DFT results

At the r2SCAN+rVV10 level, Ni(Ge) in hexagonal-diamond germanium (space group P63/mmc, no. 194) (1 in every 48 substituted) (remark: doubtful) shows a substitutional energy of 1.15 eV.
According to DFT (PBEsol), Pd(Ag) in LaY4Ag (space group P4/mmm, no. 123) (1 in every 4 substituted) has a substitutional energy of -1.01 eV.